Simulation summary

(001) thenardite-type Cd2SiO4 surface, 14.8 Å thick layer by MS-B86bl -> ionization potential 6.56 eV
ordered In0.5Ga0.5F3 (space group #148), silicon dopant on an indium site (SiIn), 1 in every 4 substituted by r²SCAN+D3(BJ) (remark: doubtful) -> total magnetization of the cell 0.000 μ_B, largest on-site spin moment 0.000 μ_B
Rb2MgCdF6 (space group P4/mmm), Zn substituting for Cd, 1 in 4 by GGA-PBEsol -> ΔE_sub -0.58 eV
alpha-Zn3V2O8, titanium dopant on a zinc site (Ti_{Zn}) (site 2 of 2), 1 in every 6 substituted by PBEsol+DMFT -> highest long-lived on-site d-electron moment in the paramagnetic (PM) phase 0.951 μ_B, largest unscreened (instantaneous) d-shell local moment 1.601 μ_B
MgCd5SeTe5 (space group #6), bromine dopant on a selenium site (BrSe), 1 in every 4 substituted by GGA-PBEsol -> ΔE_sub 0.55 eV
Sn3Sb4 (space group P-43m), neutral Sb interstitial, 28-atom cell, Sb-rich by optB88-vdW -> E_f 1.74 eV
AgZn2AlSe4 (space group #121), antimony dopant on a selenium site (SbSe), 1 in every 16 substituted by HSE (remark: doubtful: a missing or small moment may come from starting with too little spin, or none) -> computed largest E_g near the Fermi energy 1.105 eV, computed occupied-unoccupied gap 0.000 eV, total magnetization of the cell 0.000 μ_B, largest on-site spin moment 0.000 μ_B
La7RuPt4 (space group #8), cobalt dopant on a platinum site (CoPt) (site 4 of 4), 1 in every 12 substituted by HSEsol -> N(E) within ~0.4 eV of E_F 0.587 states/eV per atom
ordered Ta1.5Nb1.5WC2 (space group #156), zirconium dopant on a tantalum site (ZrTa) (site 2 of 3), 1 in every 12 substituted by HSE -> ΔE_sub 0.08 eV
GeSc2Te4 (space group #119) by PET-MAD-S 1.6 (machine-learned potential) -> cell volume per atom 29.5 Å3/atom
Ta3NbW5 (space group Imm2) by PET-OMat-S (machine-learned potential) -> cell volume per atom 17.0 Å3/atom
(10-10) ScZrIn surface (space group #194), 13.0 Å thick layer by GGA-PBEsol -> work function φ 3.66 eV
Hf3MoFe8 (space group #8), neutral iron vacancy (VFe) (site 2 of 4), 36 atoms per supercell by r²SCAN -> N(E) within ~0.4 eV of E_F 0.682 states/eV per atom, spin polarization P close to the Fermi level 12.33 %, total magnetization of the cell 48.12 μ_B, largest on-site spin moment 2.628 μ_B
Li9SbAs2 (space group #71) by RPA@r²SCAN -> energy of mixing ΔE_mix (reference states: Li3Sb and Li3As, both in space group Fm-3m) 6.529 meV/atom
SrIrSi (space group #129), neutral silicon-on-iridium antisite (SiIr), 24 atoms per supercell by r²SCAN -> N(E) within ~0.4 eV of E_F 0.471 states/eV per atom
(010) Cd3O2S surface (space group #9), 5.7 Å thick layer by AM05 -> electron affinity χ 4.35 eV
(001) orthorhombic SrNbO3 surface, 11.3 Å thick layer by TM -> work function φ 2.88 eV
PbSnTe2, (11-20) film, slab thickness ca. 9 Å, Miller indices {110} in the underlying cubic lattice, S substitution at the outermost Te positions by GGA-PBEsol -> electron affinity χ 3.71 eV
HfSe (space group #109), iodine dopant on a selenium site (ISe), 1 in every 18 substituted by HSE (remark: doubtful: it includes the strain energy of another functional's geometry) -> ΔE_sub 3.60 eV
(010) La2NiRuO6 surface (space group #14), 8.5 Å thick layer by GGA-PBEsol -> N(E) within ~0.2 eV of E_F 0.463 states/eV per atom, spin polarization P close to the Fermi level -35.07 %, largest on-site spin moment 1.309 μ_B
Hf2Zr2Ni3As8 (space group P-4m2) by r²SCAN+rVV10 -> N(E) within ~0.4 eV of E_F 0.398 states/eV per atom
(11-20) Ge3SeTe2 surface (space group #156), 6.1 Å thick layer by HSE -> computed min. direct gap 1.216 eV
PtTe (space group R-3m), Sn substituting for Pt, 25% Sn by HSE06+D3(BJ) -> N(E) within ~0.4 eV of E_F 0.435 states/eV per atom
WRhPt (space group I4mm), (110) surface, 5.8 Å film by vdW-DF2 -> work function φ 5.33 eV